| compound | case | method | electron affinity [eV] |
|---|---|---|---|
| β2-Na₂ThF₆ | (10-10) surface plane, 15.6 Å film | HISS | 0.71 |